{"formula": "FeH6NaPr", "sg": "P3m1, #156", "xc": "DFT-r2SCAN", "effective mass of electrons [m₀]": 1.00}
{"formula": "BLiO3Zn", "sg": "P-1, #2", "xc": "DFT-r2SCAN", "effective mass of electrons [m₀]": 0.51}
{"formula": "AsBr8Co2Cs", "sg": "R-3, #148", "xc": "r²SCAN+U+rVV10", "effective mass of electrons [m₀]": 11.00}
{"formula": "Ba2GaH7O7", "sg": "C2/c, #15", "xc": "DFT-r2SCAN", "effective mass of electrons [m₀]": 0.45}
{"formula": "Mg2MnNb2O8", "sg": "C2/c, #15", "xc": "r²SCAN+U", "effective mass of electrons [m₀]": 7.00}
{"formula": "Ag2CuTe4V", "sg": "P-42m, #111", "xc": "r²SCAN+rVV10", "effective mass of electrons [m₀]": 2.90}
{"formula": "Co2Sn3Te3", "sg": "R-3, #148", "xc": "DFT-r2SCAN", "effective mass of electrons [m₀]": 1.40}
{"formula": "Ag6ClF7", "sg": "R3", "xc": "DFT-r2SCAN", "effective mass of electrons [m₀]": 4.00}
{"formula": "C12H15N3S2", "sg": "Cc, #9", "xc": "r²SCAN+rVV10", "effective mass of electrons [m₀]": 15.00}
{"formula": "Se6SnTe2", "sg": "C2/m, #12", "xc": "r²SCAN+rVV10", "effective mass of electrons [m₀]": 0.25}
{"formula": "MnO9P3Rb", "sg": "Pnma, #62", "xc": "r²SCAN+U", "effective mass of electrons [m₀]": 0.54}
{"formula": "BaVO2(PO4)", "sg": "P21/c", "xc": "DFT-r2SCAN", "effective mass of electrons [m₀]": 13.00}
{"formula": "AsCaO4Rb", "sg": "Cmcm, #63", "xc": "DFT-r2SCAN", "effective mass of electrons [m₀]": 0.47}
{"formula": "BiErNa2S4", "sg": "P2/m, #10", "xc": "DFT-r2SCAN", "effective mass of electrons [m₀]": 0.44}
{"formula": "AcO2PU", "sg": "Cmcm, #63", "xc": "DFT-r2SCAN", "effective mass of electrons [m₀]": 0.59}
{"formula": "Ca11Mn2N10", "sg": "Cm, #8", "xc": "DFT-r2SCAN", "effective mass of electrons [m₀]": 4.90}
{"formula": "Cl7CsTi2", "sg": "P21/m, #11", "xc": "r²SCAN+U+rVV10", "effective mass of electrons [m₀]": 20.00}
{"formula": "AlMgS7Sm3", "sg": "P63, #173", "xc": "DFT-r2SCAN", "effective mass of electrons [m₀]": 1.70}
{"formula": "O9P3Rh", "sg": "P-1, #2", "xc": "DFT-r2SCAN", "effective mass of electrons [m₀]": 9.30}
{"formula": "C13H17N3O", "sg": "P21, #4", "xc": "r²SCAN+rVV10", "effective mass of electrons [m₀]": 9.30}
{"formula": "spinel CdIn2O4", "xc": "DFT-r2SCAN", "effective mass of electrons [m₀]": 0.21}
{"formula": "GeO12P3Ta", "sg": "R3c, #161", "xc": "DFT-r2SCAN", "effective mass of electrons [m₀]": 3.10}
{"formula": "C13H13ClN2OS", "sg": "P-1", "xc": "r²SCAN+rVV10", "effective mass of electrons [m₀]": 9.90}
{"formula": "C2H8Br2N2Zn", "sg": "Ima2, #46", "xc": "r²SCAN+rVV10", "effective mass of electrons [m₀]": 0.95}
{"formula": "C20H6F12O12S4", "sg": "P-1", "xc": "r²SCAN+rVV10", "effective mass of electrons [m₀]": 15.00}
{"formula": "F9Mg2PbRb3", "sg": "P-3m1, #164", "xc": "DFT-r2SCAN", "effective mass of electrons [m₀]": 3.60}
{"formula": "C11H9F3N2O3", "sg": "P-1, #2", "xc": "r²SCAN+rVV10", "effective mass of electrons [m₀]": 9.70}
{"formula": "KTlCdGeTe4", "sg": "I222", "xc": "r²SCAN+rVV10", "effective mass of electrons [m₀]": 0.54}
{"formula": "CaIO6Pd", "sg": "P-31c, #163", "xc": "DFT-r2SCAN", "effective mass of electrons [m₀]": 5.90}
{"formula": "Cs2S4Se", "sg": "C2/m, #12", "xc": "r²SCAN+rVV10", "effective mass of electrons [m₀]": 0.66}
{"formula": "H2I5Mn", "sg": "P1, #1", "xc": "r²SCAN+U+rVV10", "effective mass of electrons [m₀]": 1.60}
{"formula": "F9Hg2K3Zn", "sg": "P-3m1, #164", "xc": "DFT-r2SCAN", "effective mass of electrons [m₀]": 0.44}